cubic Y2O3 (Ia-3), Al on Y's site next to interstitial H, charge +1, on the Y site with 6 O at 2.25 to 2.33 Å, atom: Al with 4 O at 1.82 to 1.84 Å, part of the defect by r²SCAN ΔSCF (remark: such values missed their lab check, which had only other elements) -> core-level Al 2p binding-energy shift (relative to Al on Y's site at charge 0) 0.32 eV, initial-state part of the Al 2p shift (relative to Al on Y's site at charge 0) 0.32 eV, final-state (screening) part of the Al 2p shift (relative to Al on Y's site at charge 0) 0.00 eV
Al2O3-on-silicon system with (001) substrate orientation, Al atom (bonded to 5 O at 1.86 to 1.98 Å; 1.8 Å from the defect's centre; 4.8 Å into the amorphous Al2O3 from the interface) at an O vacancy (charge 0; 4.3 Å into the amorphous Al2O3 from the interface) in a stack by r²SCAN ΔSCF on HSE06 geometries (remark: atoms' shifts narrowly missed their lab check; one small model of the interface; the frozen core made Al's shifts 12% off in test molecules) -> core-level Al 2p binding-energy shift (relative to the same atom without the defect) -0.18 eV
wurtzite AlN (P63mc), Pd on Al's site, charge -3, atom: Al with 4 N at 1.84 to 1.98 Å and 1 Pd at 2.58 Å, 2.6 Å from the defect by PBEsol ΔSCF on r²SCAN geometries (remark: such values missed their lab check, which had only other elements) -> core-level Al 2p binding-energy shift (relative to the perfect crystal) -1.60 eV
amorphous Al2O3 film on amorphous SiO2, Al atom (bonded to 5 O at 1.74 to 1.90 Å; 2.5 Å from the defect's centre; 4.8 Å into the amorphous Al2O3 from the interface) at an O vacancy (charge +2; 3.7 Å into the amorphous Al2O3 from the interface) in a stack by r²SCAN ΔSCF on HSE06 geometries (remark: atoms' shifts narrowly missed their lab check; one small model of the interface; includes a wider rearrangement of the stack; the frozen core made Al's shifts 12% off in test molecules) -> core-level Al 2p binding-energy shift (relative to the mean line inside the amorphous Al2O3 without the defect) 0.94 eV
amorphous ZrO2 film on amorphous Al2O3, Al atom (bonded to 4 O at 1.76 to 1.82 Å; 2.7 Å from the defect's centre; 3.1 Å into the amorphous Al2O3 from the interface) at an O vacancy (charge +2; 4.2 Å into the amorphous Al2O3 from the interface) in a stack by HSE06 ΔSCF (remark: atoms' shifts narrowly missed their lab check; one small model of the interface; includes a wider rearrangement of the stack; the frozen core made Al's shifts 12% off in test molecules) -> core-level Al 2p binding-energy shift (relative to the mean line inside the amorphous Al2O3 without the defect) 0.24 eV
β-gallium sesquioxide (C2/m, monoclinic), pair made of an Al substitutional on Ga and a Zr substitutional on Ga, charge +1, on the Ga site with 6 O at 1.94 to 2.07 Å, atom: Al with 6 O at 1.86 to 2.03 Å, part of the defect by r²SCAN ΔSCF (remark: such values missed their lab check, which had only other elements) -> core-level Al 2p binding-energy shift (relative to Al on Ga's site at charge 0) 0.45 eV, initial-state part of the Al 2p shift (relative to Al on Ga's site at charge 0) 0.46 eV, final-state (screening) part of the Al 2p shift (relative to Al on Ga's site at charge 0) -0.01 eV
monoclinic hafnium(IV) oxide (P2_1/c, monoclinic), pair made of an Al substitutional on Hf and a Ta substitutional on Hf, charge 0, atom: Al with 6 O at 1.85 to 2.07 Å, part of the defect by r²SCAN ΔSCF (remark: such values missed their lab check, which had only other elements) -> core-level Al 2p binding-energy shift (relative to Al on Hf's site at charge -1) 0.16 eV, initial-state part of the Al 2p shift (relative to Al on Hf's site at charge -1) 0.16 eV, final-state (screening) part of the Al 2p shift (relative to Al on Hf's site at charge -1) 0.00 eV
B1 magnesium monoxide, pair made of an Al substitutional on Mg and a N substitutional on O, charge 0, atom: Al with 1 N at 1.90 Å and 5 O at 2.02 to 2.06 Å, part of the defect by HSE06 ΔSCF on r²SCAN geometries (remark: such values missed their lab check, which had only other elements) -> core-level Al 2p binding-energy shift (relative to Al on Mg's site at charge +1) -0.95 eV